In-doped wurtzite AlN with In on 16.7% of cation sites, (0001) epitaxial film, -3% biaxial strain, alloy modeled by one Al40In8N48 SQS by r²SCAN+rVV10 → volume per cation site 21.27 Å³, c/a ratio 1.686, mean internal parameter u 0.3720, mean in-plane stress (positive if tensile) -14.7 GPa
lanthanum-doped Hf0.5Zr0.5O2, antipolar orthorhombic phase (Pbca), 6.25% of cation sites doped, 1.56% of oxygen sites vacant as compensation, Hf15Zr15La2O63 SQS supercell, one configuration, matched to the polar phase's (111) plane at -3% biaxial strain, own lowest-energy orientation by r²SCAN+rVV10 → volume per cation site 32.76 Å³, mean in-plane stress (positive if tensile) -12.8 GPa
GaN:B (20.8 cat%), layered hexagonal structure with the layers fixed flat, σ = 0, single SQS configuration, Ga38B10N48 by r²SCAN+rVV10 → volume per cation site 21.92 Å³, c/a ratio 1.743
charge-compensated Y-doped tetragonal Hf0.25Zr0.75O2 (P42/nmc) with Y on 12.5% of cation sites and vacancies on 3.12% of O sites, σ = 0, single SQS configuration, Zr21Hf7Y4O62 by r²SCAN+rVV10 (remark: the tetragonal cell is distorted, and is tetragonal only on average) → volume per cation site 33.77 Å³
layered hexagonal (held flat) Al0.83Sc0.17N with Lu on 4.17% of the cation sites, stress-free, one quasi-random Al38Sc8Lu2N48 cell by r²SCAN+rVV10 → volume per cation site 21.10 Å³, c/a ratio 1.259
tetragonal Hf0.5Zr0.5O2:Ge (P42/nmc, Ge at 6.25% of cations), Hf15Zr15Ge2O64 SQS supercell, one configuration, matched to the polar phase's (001) plane at -3% biaxial strain, own lowest-energy orientation by r²SCAN+rVV10 (remark: the tetragonal cell is distorted, and is tetragonal only on average) → volume per cation site 32.85 Å³, mean in-plane stress (positive if tensile) -8.3 GPa
Al0.75Sc0.25N:Y (16.7 cat%), layered hexagonal structure with the layers fixed flat, σ = 0, single SQS configuration, Al28Sc12Y8N48 by r²SCAN+rVV10 → volume per cation site 23.67 Å³, c/a ratio 1.265
wurtzite-type AlN containing Zr at 6.25% of cation sites and charge-balancing cation vacancies at 2.08% of cation sites, (0001) epitaxial film, +1% biaxial strain, alloy modeled by one Al44Zr3N48 SQS by r²SCAN+rVV10 → volume per cation site 21.56 Å³, c/a ratio 1.547, mean internal parameter u 0.3910, mean in-plane stress (positive if tensile) 4.2 GPa
polar orthorhombic (Pca21) HfO2 with Ni on 3.12% of the cation sites and compensating vacancies on 1.56% of the O sites, stress-free, one quasi-random Hf31NiO63 cell, uniform polarization reversal with oxygen crossing the cation planes, through Pbcm by r²SCAN+rVV10 → volume per cation site (at the transition state) 32.39 Å³, calculated band gap (at the transition state) 2.4 eV
wurtzite AlN with Mg on 16.7% of the cation sites and Zr on 16.7% of the cation sites, (0001) film at +1% biaxial strain, one quasi-random Al32Mg8Zr8N48 cell by r²SCAN+rVV10 → volume per cation site 23.15 Å³, c/a ratio 1.522, mean internal parameter u 0.3956, mean in-plane stress (positive if tensile) 3.0 GPa
polar orthorhombic (Pca21) HfO2 with Sc on 12.5% of the cation sites and Ta on 12.5% of the cation sites, stress-free, one quasi-random Hf24Sc4Ta4O64 cell, uniform polarization reversal with oxygen crossing the cation planes, through Pbcm by r²SCAN+rVV10 → volume per cation site (at the transition state) 32.03 Å³, calculated band gap (at the transition state) 4.0 eV
vacancy-compensated Ca-doped zinc-blende Al0.75Sc0.25N (18.8% of cation sites substituted, 6.25% of N sites vacant), σ = 0, single SQS configuration, Al27Sc12Ca9N45 by r²SCAN+rVV10 → volume per cation site 24.81 Å³
polar orthorhombic (Pca21) HfO2 with Ca on 6.25% of the cation sites and compensating vacancies on 3.12% of the O sites, (111) film at +2% biaxial strain, one quasi-random Hf30Ca2O62 cell by r²SCAN+rVV10 → volume per cation site 34.17 Å³, mean polar displacement of the anions from their fluorite sites 0.244 Å, mean in-plane stress (positive if tensile) 6.2 GPa
wz-GaN:Mg,Zr with 25% Mg and 25% Zr as percentages of all cation sites, σ = 0, single SQS configuration, Ga24Mg12Zr12N48 by r²SCAN+rVV10 → volume per cation site 25.21 Å³, c/a ratio 1.544, mean internal parameter u 0.3917
Ga-doped wurtzite Al0.67Sc0.33N with Ga on 8.33% of cation sites, (0001) layer under equibiaxial strain of -3%, one Al28Sc16Ga4N48 special quasi-random cell, domain-wall-free polarity inversion through the h-BN-like layered structure by r²SCAN+rVV10 → volume per cation site (at the transition state) 20.51 Å³, c/a ratio (at the transition state) 1.490, calculated band gap (at the transition state) 2.1 eV
Pca2₁ ZrO2 with 18.8% Fe on cation sites, compensated by vacancies on 4.69% of O sites, σ = 0, single SQS configuration, Zr26Fe6O61 by r²SCAN+rVV10 → volume per cation site 33.38 Å³, mean polar displacement of the anions from their fluorite sites 0.248 Å, net spin moment of the cell (from a start with parallel spins) 30 μB